DFT results

Compound & Space group & Case & Method & Remark & Result \\
\hline
ordered Zn$_{0.5}$Hg$_{0.5}$I$_{2}$ & P$\bar{4}$m2 & - & DFT (LDA) & - & calculated bandgap 1.31 eV \\
ordered Mg$_{0.25}$Hg$_{0.25}$Zn$_{0.5}$O & P3m1 & - & DFT (PBE) & - & minimum optical phonon frequency ω$_{min}$ at the Γ point (imaginary modes negative) 26.59 1/cm \\
Sc$_{2}$O$_{2}$Te & I4/mmm & - & DFT (PBE) & - & G$_{VRH}$ 41.72 GPa; VRH-averaged elastic modulus E 108.3 GPa; second-order elastic constant C$_{11}$ 208.4 GPa; second-order elastic constant C$_{12}$ 56.74 GPa; second-order elastic constant C$_{13}$ 38.14 GPa; second-order elastic constant C$_{33}$ 141.3 GPa \\
ordered AlP$_{0.25}$As$_{0.5}$Sb$_{0.25}$ & Pmm2 & under uniaxial strain of +1.6% in the [100] direction & GFN1-xTB (tight binding) & - & volume 22.4 Å³ per atom \\
Hf3Al3C5 & P63/mmc & -2% biaxial strain in the (0001) plane & rSCAN & - & density of states within about 0.4 eV of the Fermi energy 0.074 states/eV per atom \\
Sc5InAlN7 & Cm & -2.4% biaxial strain in the (001) plane, other dimensions held & DFT (PBEsol) & - & effective mass of electrons 0.42 m₀ \\
AlB$_{3}$As$_{4}$ & P$\bar{4}$3m & - & GFN1-xTB (tight binding) & doubtful: the gap is so narrow that the bands may be inverted & effective mass of electrons 0.15 m₀ \\
ordered Hf$_{0.5}$Zr$_{0.5}$O$_{2}$ & Pmmn & +2.25% shear deformation between [100] and [001] & vdW-DF2 & doubtful & directionally averaged hole effective mass (harmonic mean) 1.727 m₀ \\
NbNi9Ga2 & P4/mmm & -1% biaxial strain in the (001) plane & PW91 & - & calculated bandgap 0.00 eV \\
WMoP2F2 & P-6m2 & - & PBE+D3(BJ) & - & density of states within about 0.2 eV of the Fermi energy 0.971 states/eV per atom \\
CrCuO$_{2}$ & C2/m & under uniaxial strain of +0.8% in the [001] direction & DFT (PBEsol) & - & effective mass of electrons 0.90 m₀ \\
CdPd & P$\bar{6}$m2 & keeping the AgCd lattice & revPBE & - & density of states within about 0.2 eV of the Fermi energy 0.484 states/eV per atom; mean Fermi velocity ⟨v$_{F}$⟩ 7.047 10⁵ m/s; G$_{VRH}$ 18.83 GPa; VRH-averaged elastic modulus E 50.48 GPa; second-order elastic constant C$_{11}$ 74.44 GPa; second-order elastic constant C$_{12}$ 40.25 GPa \\
In$_{3}$PAs$_{2}$ & C222$_{1}$ & - & GFN1-xTB (tight binding) & - & volume 27.5 Å³ per atom \\
Bi$_{4}$AsTe$_{4}$I & C2/m & +3% (100) biaxial strain & PBE+D3 & - & E$_{strain}$ 11.02 meV per atom; mean in-plane normal stress in the tension-positive convention 1.663 GPa \\
Ta2O4Te & C2/m & at 6 GPa & DFT (PBEsol) & - & mass per unit volume 8.089 g/cm³; average distance from each atom to its closest neighbor 2.022 Å; mean Te-site bond distance (CN = 2) 2.940 Å \\
ordered Cs$_{0.5}$K$_{0.5}$HF$_{2}$ & I422 & - & DFT (PBEsol) & - & unit-cell parameter a 5.925 Å; unit cell dimension c 7.322 Å; mass per unit volume 3.230 g/cm³; average distance from each atom to its closest neighbor 1.596 Å; shortest Cs–neighbor distance in the first coordination shell 2.939 Å; longest Cs–X distance (X = first-shell neighbor) 2.939 Å \\